| Formula | Symmetry | Method | Result |
|---|---|---|---|
| Mo1 Zn5 | Cmmm | DFT-r2SCAN | volume-normalised absorption cross-section of a small spherical particle in water over 400–700 nm 10 μm²/μm³; volume-normalised absorption cross-section of a small spherical particle in water over 700–1350 nm 4.9 μm²/μm³ |
| La2ScMg5 | I4/mmm | DFT-r2SCAN | unscreened Drude ħω_p 3.12 eV; minimum principal-axis bare plasma energy ħω_p,min 2.54 eV; ħω of the lowest plasmon 10.94 eV; localised surface plasmon Q factor (−ε1/ε2) for 633 nm light 0.37; total solar absorptance of an opaque surface 36 %; daylight transmission at 10 nm thickness 24 % |